At the LDA level, AuInSn [Amm2] (remark: doubtful: it includes the strain energy of another functional's geometry) shows an E_form of -0.23 eV atom⁻¹.
At the PBEsol level, a neutral Zn vacancy (V_Zn) in ordered Mg0.5Cd0.25Zn0.25O [P3m1, No. 156] (32-atom simulation cell) shows an average outward displacement of the defect's nearest neighbors of 0.184 Å and a maximum change in position of a host atom of 0.223 Å.
According to PET-OMAD-S (machine-learned potential), YCI [C2/m, No. 12] (remark: doubtful: it includes the strain energy of another functional's geometry) has an E_form of -0.99 eV atom⁻¹.
At the PBE level, TiPdSi2 (100) [Pmn21, No. 31] (film thickness 3.9 Å) shows an average DOS within approximately ±0.2 eV of the Fermi level of 0.820 states/eV per atom.
According to r²SCAN, a (110)-oriented surface of ruthenium oxide (RuO2) [Pa-3, No. 205] (film thickness 5.1 Å) has a surface energy σ of 1.95 J/m².
According to PET-OMAD-S (machine-learned potential), Li4CuAg3S4 [I-42m] has a compression modulus of 63 GPa.
According to PBE+D3, the (100) surface of Cd2HgSSe2 [Imm2] (8.5 Å film) has a CBM depth below vacuum of 4.50 eV.
According to PBE, YFe3 [R-3m, No. 166] has an E_form of -0.07 eV atom⁻¹.
At the HSE06@PBE level, a (110)-oriented surface of lithium fluoride (LiF) (film thickness 15.6 Å) shows a theoretical E_g of 8.08 eV. As measured, bulk LiF (Fm-3m) has a band gap of 13.6 eV (direct).
According to PBE+D3(BJ), an isolated sheet of gallium monosulfide (GaS) [P-6m2, No. 187] (thickness 1 layer) has a theoretical minimum direct band gap of 2.691 eV. When bulk GaS (hexagonal layered, P63/mmc) is measured, the smallest direct gap is 3.1 eV.
According to LDA, Ta2GeTe [Imm2, No. 44] has an average DOS within approximately ±0.2 eV of the Fermi level of 0.247 states/eV per atom and a mean carrier speed at the Fermi energy of 3.739 10⁵ m/s.
According to PBEsol, a Ga dopant on an Al site (Ga_Al) (next to 9 Al and 3 Cu) in CuAl3 [P-3m1, No. 164] (sublattice concentration 1/27) has a unit-cell edge length a of 2.796 Å, a c lattice constant of 8.721 Å, a mean distance between the dopant and its 12 nearest neighbours of 2.764 Å and a relative change in volume per atom of -0.025 %.
According to PBEsol, Co3Al2Fe [P-3m1] has a net magnetic moment μ of 0.84 μ_B/atom.
At the PBEsol level, the (10-10) surface of PtCdAl2 [P-3m1] (10.7 Å film) shows a WF of 4.12 eV.
At the LDA level, Li2LuCl5 (100) [I4/m, No. 87] (film thickness 4.0 Å) shows a theoretical E_g of 1.86 eV.
According to PBE+D3(BJ), a neutral Ti vacancy (V_Ti) (site 1 of 2) in ordered Hf0.2Ti0.8Se2 [P-3m1, No. 164] (45-atom simulation cell) has an average outward displacement of the defect's nearest neighbors of -0.111 Å and a maximum change in position of a host atom of 0.147 Å.
According to LDA, W3Mo5N8 [P-6m2] has an average DOS within approximately ±0.4 eV of the Fermi level of 0.398 states/eV per atom.
At the PBE level, Ga substituting for Sn in CaSnF6 [R-3] (1 in 4) shows a theoretical width of the largest electronic gap close to E_F of 5.151 eV and a theoretical energy gap between occupied and unoccupied states of 0.000 eV.
According to PBE, CoNiSi4 (11-20) [R-3m, No. 166] (film thickness 7.6 Å) has a mean nearest-neighbour distance of 2.322 Å, a height difference between the highest and lowest nuclei in the film of 5.844 Å and a separation of the closest pair of atoms of 2.293 Å.
According to PET-OMAD-S (machine-learned potential), the (100) surface of AuTlSe2 [I-4m2] (9.1 Å film) (remark: doubtful: the cells may differ in a second way, such as a distortion that only some of them made, so their differences needn't come from the stated change) has a surface energy σ of 0.08 J/m².
According to r²SCAN, a sheet of WNbTe4 has an average DOS within approximately ±0.4 eV of the Fermi level of 0.521 states/eV per atom.
At the PBE level, Ti3NbLi4 [Im-3m, No. 229] (remark: doubtful: it includes the strain energy of another functional's geometry) shows a NbLi–TiLi mixing energy (Pm-3m endmembers as reference) of -9.669 meV atom⁻¹.
At the PBEsol+D3(BJ) level, GaAlO3 (11-20) [R3c, No. 161] (film thickness 9.8 Å) shows an E_vac − E_VBM of 7.12 eV.
At the LDA level, a (111)-oriented surface of cubic diamond (carbon) (4.1 Å film with H-terminated surfaces) shows a CBM depth below vacuum of 1.29 eV.